Density: calculated and measured

Ca4O(PO4)2 (P21)
- expt.: 3.1 g/cm³ (ceramic, described as dense)
- calculated, r2SCAN: 3.09 g/cm³

paraelectric Sn2P2Se6 (P21/c)
- expt.: 5.056 g/cm³ (single crystal, calculated from X-ray cell)
- calculated, HSE06+D3: 5.37 g/cm³

low-temperature argyrodite Cu8GeS6
- expt.: 5.24 g/cm³ (α, experimental density)
- expt.: 5.28 g/cm³ (theoretical density from X-ray cell)
- calculated, HSEsol: 5.37 g/cm³
- calculated, r2SCAN: 5.4 g/cm³
- calculated, r2SCAN+rVV10: 5.52 g/cm³
- calculated, HSE06: 5.28 g/cm³

rock-salt BaTe
- expt.: 5.13 g/cm³ (298 K)
- calculated, PBE: 4.972 g/cm³
- calculated, HSE06: 5.03 g/cm³
- calculated, r2SCAN: 4.99 g/cm³
- calculated, PBEsol: 5.244 g/cm³
- calculated, LDA: 5.355 g/cm³